DFT results

monoclinic CoCr₃As₄ (No. 10)
functional: r²SCAN
μ0M: 0.34 T
spin polarization at EF: 52 %

K3Al2Bi3 (Cmcm)
functional: r2SCAN+rVV10
mean net atomic charge of K from Bader analysis: 0.76 e
mean net atomic charge of Al from Bader analysis: 1.30 e
mean net atomic charge of Bi from Bader analysis: -1.63 e

monoclinic SrGeRuO₅ (No. 15)
functional: r²SCAN
heat of formation: -2.00 eV per atom

YSc2S (R3m)
functional: r²SCAN
Y 4d partial density of states at the Fermi level per eV per Y atom: 0.44
Sc 3d partial density of states at the Fermi level per eV per Sc atom: 0.53
S 3p partial density of states at the Fermi level per eV per S atom: 0.034

hexagonal FeZr₅Sb₃ (No. 193)
functional: r²SCAN
DOS at the Fermi level: 0.56 per eV per atom

tetragonal Ca₂NaSbO (No. 123), recoil-free γ-ray resonance absorption by antimony-121
functional: r²SCAN
Sb Mössbauer isomer shift with respect to InSb: 1.91 mm/s
quadrupole coupling eQV_zz at the Sb site: -1.68 mm/s
Vzz(Sb): 3.83 ×10²¹ V/m²
asymmetry parameter of the electric field gradient at Sb: 0.00

tetragonal Bi₄RuCl₂ (No. 87)
functional: r2SCAN+rVV10
3p-projected electron count per Cl site in the occupied bands: 5.5
Cl 3p-band center vs. VBM (occupied states): -3.35 eV

monoclinic CeAsO₄Cl (No. 12)
functional: r2SCAN + spin-orbit coupling
Eg (r2SCAN+SOC): 1.24 eV

AgBiNpS4 (Imma)
functional: r2SCAN+rVV10
atomic volume: 25.7 A^3/atom

Mg4PdGa3 (P4/mmm)
functional: r²SCAN
Vzz(Mg): -0.39 ×10²¹ V/m²
asymmetry parameter of the electric field gradient at Mg: 0.66
absolute value of eQV_zz/h at the magnesium nucleus: 1.88 MHz
highest NQR transition frequency for Mg: 0.528 MHz
Vzz(Pd): 0.87 ×10²¹ V/m²
asymmetry parameter of the electric field gradient at Pd: 0.00

monoclinic ZrCu₂Se₃ (No. 12)
functional: r2SCAN shifted to the HSE06 gap
static refractive index n(0): 3.12
high-frequency dielectric constant ε∞: 9.75
n(589 nm): 3.63
zero-frequency electronic birefringence Δn(0): 0.144
Δn at 589 nm: 0.358
direct absorption onset at α = 1 μm⁻¹: 1.40 eV

monoclinic Sn₂LiF₅ (No. 9)
functional: r²SCAN
atomic volume: 14.9 A^3/atom

cubic GaNiV₆ (No. 200)
functional: r²SCAN
interband contribution to ε2 at 3 eV: 18
interband contribution to ε2 at 5 eV: 9.5

tetragonal SnGaMn (No. 139)
functional: r²SCAN
average Bader volume of Mn: 13.4 Å³
average Bader volume of Ga: 18.5 Å³
average Bader volume of Sn: 24.8 Å³

monoclinic Pt₃Zn₂O₈ (No. 12)
functional: r²SCAN
band-gap shift per unit pressure: 13.3 meV/GPa
calculated volumetric deformation potential of the energy gap: -1.77 eV
calculated dE_g^dir/d ln V: -1.39 eV
bulk modulus: 134 GPa

tetragonal Sn₂GaCa₂ (No. 127)
functional: r²SCAN
absolute value of eQV_zz/h at the gallium nucleus: 4.03 MHz
highest NQR transition frequency for Ga: 2.02 MHz
Vzz(Sn): -25.3 ×10²¹ V/m²
asymmetry parameter of the electric field gradient at Sn: 0.17

Sc8SbAs3Te4 (R-3m)
functional: r²SCAN
DOS at the Fermi level: 0.47 per eV per atom

CrRhAs2 (Pmc21)
functional: r²SCAN
site-resolved magnetic moment (Cr): 2.62 μ_B
site-resolved magnetic moment (Rh): -0.09 μ_B

tetragonal AgPt₂Pd₃ (No. 123)
functional: r²SCAN
closest Pd–Pt contact distance: 2.77 Å
NN Ag–Ag separation: 2.78 Å

orthorhombic Mg₃SrSi₃ (No. 63)
functional: r²SCAN
NN Si–Si separation: 2.37 Å
closest Mg–Si contact distance: 2.71 Å
closest Sr–Si contact distance: 3.17 Å

La4Bi3 (I-43d)
functional: r2SCAN+rVV10
closest La–Bi contact distance: 3.28 Å

Hf2MoB6 (P6/mmm)
functional: r²SCAN
reflectivity (450 nm): 44 %
reflectivity (550 nm): 44 %
reflectivity (633 nm): 52 %
reflectivity (650 nm): 54 %

tetragonal Au₅Ta (No. 123)
functional: r²SCAN
DOS at the Fermi level: 0.45 per eV per atom

rhombohedral CaCr₃B₄O₁₂ (No. 155)
functional: r2SCAN+U
modulus of rigidity: 80.2 GPa
Young's modulus: 210 GPa
Poisson's ratio: 0.31
ρ: 3.73 g/cm³
bulk modulus: 171 GPa
Ranganathan–Ostoja-Starzewski anisotropy index: 1.3